Calculated properties

rev-vdW-DF2 predicts that solid C4ClF10Sb (SMILES FC(F)(F)[C](F)(F)[Sb]([Cl])[C](F)(F)C(F)(F)F) (molecular crystal, space group P21/c, 4 formula units per primitive cell) (remark: this method missed its lab check on differences between like compounds; the crystal's bond lengths may be wrong, to judge by measurements) has a zero-point energy contribution to the sublimation enthalpy of -2.1 kJ/mol.

rev-vdW-DF2 gives the sublimation of 2 mol of solid HgI₂ to 1 mol of gaseous Hg₂I₄ (layered structure, space group I41/amd, 8 formula units per primitive cell) (remark: this method missed its lab check on differences between like compounds) a zero-point energy contribution to the sublimation enthalpy of -1.3 kJ/mol.